DFT results

At the GGA-PBEsol level, RhAl in Pm-3m (on the lattice of RhIn) shows a mean NN distance of 2.763 Å and an average distance from the Al site to its 8 nearest neighbors of 2.763 Å.

According to PBE+D3(BJ), titanium platinum sulfide (TiPtS4) in P2/m (in the unit cell of ZrPtS4) has a mean NN distance of 2.422 Å and an average distance from the Ti site to its 6 nearest neighbors of 2.455 Å.

According to GGA-PBE, potassium gadolinium chromium oxide (KGdCr2O6) in P4/mmm (in the unit cell of KGdMo2O6) has a mean NN distance of 2.133 Å and an average distance from the Cr site to its 6 nearest neighbors of 1.996 Å.

According to GGA-PBE, an ultrathin sheet of Hf2PtS5Se (ΔL/L_0 = +2% along the in-plane direction orthogonal to a shortest lattice vector, other dimensions clamped) has a mean NN distance of 2.489 Å, a separation of the outermost nuclei along the surface normal of 3.133 Å, a shortest bond length from Pt to its first coordination sphere of 2.423 Å and a largest Pt–ligand distance in the first coordination shell of 2.552 Å.

At the GGA-PBE level, Ba2YTi3O8 in P4/mmm (+4.5% shear strain between [001] and [100]) shows a mean NN distance of 2.128 Å, a shortest bond length from Ti to its first coordination sphere of 1.959 Å and a largest Ti–ligand distance in the first coordination shell of 2.110 Å.

At the GGA-PBEsol level, platinum silicide (PtSi) in Pnma (in the unit cell of NiSi) shows a mean NN distance of 2.301 Å and an average distance from the Pt site to its 10 nearest neighbors of 2.465 Å.

According to rev-vdW-DF2, lead sulfide (PbS) in Cmcm (in the unit cell of SnS) has a mean NN distance of 2.707 Å and an average distance from the Pb site to its 5 nearest neighbors of 2.863 Å.

According to GGA-PBE, lead bismuth niobium oxide (Pb2BiNbO6) in P4/mmm (in the unit cell of Ba2BiNbO6) has a mean NN distance of 2.270 Å and an average distance from the Pb site to its 12 nearest neighbors of 3.060 Å.

At the GGA-PBE level, η2-AlCu ((100) in-plane biaxial strain of +2.4%, no out-of-plane cell relaxation) shows a mean NN distance of 2.509 Å, a shortest bond length from Al to its first coordination sphere of 2.424 Å and a largest Al–ligand distance in the first coordination shell of 3.132 Å.

At the GGA-PBE level, PbSi6C4Ge3 in R3m (in the unit cell of SnSi6C4Ge3) shows a mean NN distance of 2.093 Å and an average distance from the Pb site to its 10 nearest neighbors of 3.208 Å.

According to GGA-PBE, CdGeP2 in I-42d (in the unit cell of ZnGeP2) has a mean NN distance of 2.325 Å and an average distance from the Cd site to its 4 nearest neighbors of 2.466 Å.

According to r²SCAN, H4MnO2Br2 in C2/m (uniaxially strained by +3% along [010], zero transverse strain) (remark: not the ground state) has a mean NN distance of 1.430 Å, a shortest bond length from O to its first coordination sphere of 0.975 Å and a largest O–ligand distance in the first coordination shell of 0.975 Å.

According to rev-vdW-DF2, B2NAs in P-3m1 (in the unit cell of B2NP) has a mean NN distance of 1.914 Å and an average distance from the As site to its 6 nearest neighbors of 2.220 Å.

At the GGA-PBE level, corundum-type In2O3 ((10-10) in-plane biaxial strain of +1%, no out-of-plane cell relaxation) shows a mean NN distance of 2.170 Å, a shortest bond length from In to its first coordination sphere of 2.170 Å and a largest In–ligand distance in the first coordination shell of 2.308 Å.

At the r²SCAN level, silver yttrium bromide (Ag3YBr6) in Fm-3m (in the unit cell of Na3YBr6) shows a mean NN distance of 3.007 Å and a mean first-shell distance ⟨R⟩ for the Ag site of 3.710 Å.

According to GGA-PBE, the Pt-In-Sn compound Pt3In3Sn2 in Pmm2 ((100) in-plane biaxial strain of +1%, no out-of-plane cell relaxation) (remark: doubtful: the k-mesh, or the interpolation on it, may be too coarse) has a mean NN distance of 2.810 Å, a shortest bond length from In to its first coordination sphere of 2.796 Å and a largest In–ligand distance in the first coordination shell of 3.240 Å.